At the DFT (r2SCAN) level, hexagonal ScVN2 (No. 194) shows a heat of formation of -1.70 eV per atom. According to r2SCAN+U, monoclinic Ti2VO5 (No. 15) has a magnetic moment per atom of 0.00 Bohr magnetons per atom. According to r2SCAN+rVV10, B6As (Cmce) has a ρ_calc of 3.42 g cm⁻³, a formation energy ΔEcp relative to the most competing phases of -179 meV/atom and a cohesive energy of 6.05 eV per atom. Experimentally, B6As (rhombohedral, R-3m) has a density of 3.58 g/cm³. At the r2SCAN+U level, rhombohedral Mn2SiO4 (No. 148) shows a calculated smallest valence-to-conduction band separation at the same k-point of 3.02 eV. At the DFT (r2SCAN) level, monoclinic DyCrGeO5 (No. 15) (remark: 4f levels left out) shows a calculated E_gap of 2.35 eV. According to band alignment (HSE06, as a correction to r2SCAN+rVV10), the (011) surface plane of orthorhombic Ag2SiO3 (No. 19) (against: water) (remark: about 0.8 eV more on a face of like energy) has a HSE06 driving force for photocatalytic H₂ evolution at pH 7 of 0.05 eV. According to DFT (r2SCAN), trigonal Sc4AlN5 (No. 156) has a magnetic moment per atom of 0.01 Bohr magnetons per atom. At the r2SCAN+rVV10 level, trigonal NiCoMnMo4B7N7SeS7Cl6 (No. 147) (remark: the magnetic order is undecided) shows a magnetic moment per atom of 0.00 Bohr magnetons per atom. At the r2SCAN+rVV10 level, triclinic LaTiSbS6 (No. 2) shows a heat of formation of -1.29 eV per atom. According to DFT (r2SCAN), triclinic Ga5C4 (No. 2) has a ρ_calc of 4.58 g cm⁻³, a formation energy ΔEcp relative to the most competing phases of 69 meV/atom, a cohesive energy of 4.89 eV per atom and a total DOS at the Fermi energy of 0.14 per eV per atom. According to DFT (r2SCAN), orthorhombic Nb2HgZn2Al2Si2 (No. 63) has a ρ_calc of 7.15 g cm⁻³, a formation energy ΔEcp relative to the most competing phases of 60 meV/atom, a cohesive energy of 3.94 eV per atom and a total DOS at the Fermi energy of 0.23 per eV per atom. According to DFT (r2SCAN), tetragonal FeRu5Al4 (No. 123) has a shear modulus μ of 120 GPa and a Young's modulus of 305 GPa.